DFT results

With r2SCAN+rVV10, we obtain for fluorinated monoclinic HfO2(001) with 7.6 bridging fluorine atoms per nm², after adsorbing 1.9 HF molecules per nm² (1.05 nm² cell) (remark: from a provisional projection; the starting surface has a lower form) a bond-averaged F-Hf ICOHP for added F atoms with Hf coordination number 1 of -6.51 eV and a mean fluorine–hafnium bond order (ICOBI) for added fluorine bound to 1 Hf of 0.75.